Formula  Symmetry  System  Functional  D(E) averaged from about 0.4 eV below to about 0.4 eV above EF [states/eV per atom]
Nb4VC2N3  P3m1  iron-for-vanadium substitution, 1 out of 4  r2SCAN  0.374